RPBE gives an O vacancy near the interface of SiO2 on Si0.75Ge0.25(001) at the in-plane lattice constant of Si (5.7 Å into the amorphous SiO2 from interface 1, total charge 0, reaction: Si-Si + HCl → Si-Cl + H-Si) (remark: one path at one site in one model; an end point may not be fully relaxed; may include a change elsewhere in the stack; more than one step, with one saddle converged; not checked against measurements) a TS energy referenced to the separated reactants, neutral site and gas-phase HCl of 2.25 eV.